Computed values

According to GGA-PBEsol, a 6-atom In cluster on Ru(0001), with a quarter layer of O in hcp hollows (2×2) (unreacted with the surface) (remark: the same calculation in r2SCAN+rVV10 missed its lab check; a larger cell may hold a lower, longer shape) has an energy of the heaped or upright form less the flat-lying form of 0.74 eV.

According to r2SCAN+rVV10, an N atom (bonded to H, N and C) of intact adsorbed benzotriazole on bare (111)-oriented copper surface (coverage 1.14 per nm²) has a length of the N–H bond of 1.01 Å, an internuclear distance of the nitrogen-nitrogen bond of 1.35 Å, a length of the N–C bond of 1.36 Å and a vertical offset Δz from the highest non-H atom of the pre-adsorption surface of 2.9 Å.

At the harmonic transition-state theory on r2SCAN+rVV10//rev-vdW-DF2 level, the reaction Si2H6* → SiH3SiH2* + H* on Mo(110) precovered with 10.7 O per nm² (1.12 nm² cell) (remark: the same calculation in rev-vdW-DF2 missed its lab check on clean surfaces' barriers; the layer rearranges into a lower form than its reference; the layer rearranges into a higher form than its reference, and a lower one may exist; an adsorbed state may be short-lived; the layer has a lower arrangement that the search missed; the barrier may be too low, as DFT didn't follow the whole path) shows a base-10 logarithm of the per-site reverse rate constant in s⁻¹ at 300 °C and unit coverages of -2.4.

According to ωB97X-D3(BJ), gaseous S3 (name: trisulfur) has a ZPE of 0.096 eV.

According to r²SCAN, cleavage on the (0001) plane of Si3N4 (P63/m) (β-Si3N4-type structure, cut between atomic planes 1.45 Å apart, with Si and N outermost on both sides) has a decohesion energy without relaxation at a separation of 0.15 Å beyond the equilibrium interplanar spacing of 0.319 J m-2, a decohesion energy without relaxation at a separation of 0.3 Å beyond the equilibrium interplanar spacing of 1.049 J m-2, a decohesion energy without relaxation at a separation of 0.45 Å beyond the equilibrium interplanar spacing of 1.950 J m-2, a decohesion energy without relaxation at a separation of 0.6 Å beyond the equilibrium interplanar spacing of 2.878 J m-2, a decohesion energy without relaxation at a separation of 0.8 Å beyond the equilibrium interplanar spacing of 4.019 J m-2 and a decohesion energy without relaxation at a separation of 1.05 Å beyond the equilibrium interplanar spacing of 5.186 J m-2.

At the r2SCAN on r2SCAN+rVV10 geometries level, a C atom (bonded to 3 H and C; one of 4 alike) of intact adsorbed SiH3(NiPr2) on am-HfO2 with a surface OH concentration of 6.7 per nm² (coverage 0.84 per nm²) (remark: one small patch, and a learned potential made the glass) shows a ground-state partial charge on C from Bader analysis of 0.00 e, a Bader charge on core-ionised C, counting the hole's positive charge of -1.10 e, an increase in the adsorbate's Bader electron population with the core hole (an overestimate of the charge transfer) of 0.07 and a range (max − min) of C 1s shifts over like atoms in the initial-state approximation of 0.22 eV.

According to PW6B95-D3(BJ)//ωB97X-D3(BJ), the exchange reaction SiH2I2(g) + Al(C2H5)3(g) → SiHI2CH2CH3(g) + AlH(C2H5)2(g) (remark: not checked against measurements) has an enthalpy change of the reaction at 298 K of -23.5 kJ mol⁻¹.

At the transition-state theory on r2SCAN+rVV10 level, the reaction O-[C3H9Si]* + Mo(MeCp)(CO)2(NO) → O-Mo(CO)2(NO)* + [C3H9Si]MeCp (Mo(MeCp)(CO)2(NO) = dicarbonyl(methylcyclopentadienyl)(nitrosyl)molybdenum) at a full inhibitor layer of (dimethylamino)trimethylsilane (bound by SiMe3(NMe2) + H* → SiC3H9* + C2H7N; 2.7 per nm²), less one molecule per cell, on amorphous Al2O3 film surface with an areal OH density of 7.2/nm² (1.11 nm² cell, gas at 10 Pa) (remark: not checked against measurements; one patch of a glass that a learned potential made; the slab has a lower form; with estimated vibrations) shows a log10(r_net / s⁻¹) per site at 150 °C, competing reactions neglected of -32.0, a log10(r_net / s⁻¹) per site at 250 °C, competing reactions neglected of -26.4 and a log10(r_net / s⁻¹) per site at 350 °C, competing reactions neglected of -22.5.

According to GGA-PBEsol, polar orthorhombic Hf0.5Zr0.5O2 (space group 29) with cation-site Sr at 3.12% and compensating O vacancies on 1.56% of the O sublattice ((111) film at +3% biaxial strain, one quasi-random Zr16Hf15SrO63 cell) (remark: not checked against measurements) has a lattice parameter a of 5.315 Å, a lattice parameter b of 5.106 Å and a c lattice parameter of 5.126 Å.

According to transition-state theory on optB88-vdW//r2SCAN+rVV10, the reaction HfCp(NMe2)3 → C11H22HfN3* + H* (by C-H scission; HfCp(NMe2)3 = (cyclopentadienyl)tris(dimethylamido)hafnium) at a full inhibitor layer of C6H6 (bound by C6H6 → C6H5* + ½ H2; 2.7 per nm²) on W (110), bare (1.48 nm² cell, gas at 10 Pa) (remark: not checked against measurements; with estimated vibrations) has an Arrhenius activation energy of the surface reaction starting from the adsorbed state at 250 °C of 1.39 eV, a log10[k(250 °C)/s⁻¹] for the adsorbed precursor state reacting of -5.2 and a log10 of the reactive sticking probability at 250 °C of -15.2.

At the r2SCAN on r2SCAN+rVV10 geometries level, the reaction P=O + H2O → P(OH)-OH of one molecule with one P=O bond in borophosphosilicate glass with three B and two P to 14 Si (modelled as Si28B6P4O75) (at one 1.45 Å bond picked as typical, with the attacked P bonded to O at 1.45, O at 1.56, O at 1.57 and O at 1.61 Å, and the double bond's O to 1 P) (remark: the same calculation in r2SCAN+rVV10 missed its lab check on reaction energies; the glass is a bond-switching model) shows a ΔE_r with respect to the isolated gas molecule and the empty glass host (exothermic if < 0) of 0.06 eV.

At the HSE level, a Be-on-Si substitution (Be_Si) in low quartz (SiO2) (in its lowest form at each charge) (remark: not checked against measurements) shows a relaxation volume in charge state -2 with the Fermi level at the valence band maximum of -1.5 Å3, a relaxation volume of the defect with charge -2, electron chemical potential at the CBM of -35.1 Å3, a ∂E^f/∂ε_biax, (001) plane, tensile ε > 0, q = -2, E_F = VBM of -7 meV/% and a strain sensitivity of the charged-state formation energy at the VBM, q = -2, uniaxial tensile stress along [100], signed per unit tensile strain of -3 meV/%.